Calculated properties

Q: What does DFT (r2SCAN) give for ZnBaO2 [P3_121]?
A: The energy above hull is 0.0 meV/atom, the cohesive energy is 4.56 eV/atom and the density is 5.80 g/cm³.